Within GGA-PBE, CoAg2Cu (R3m) is found to have a net moment of 0.42 μB/atom. MnFe2Pt4Ni5 (Pmm2) was studied in DFT-LDA, where its net moment equals 1.13 μB/atom. Within GGA-PBE, FeNi5 (P-3m1) (-1.2% uniaxial strain along [0001]) is found to have a net moment of 0.95 μB/atom. MoVS4 (P-6m2) was studied in r²SCAN, where its net moment equals 0.16 μB/atom.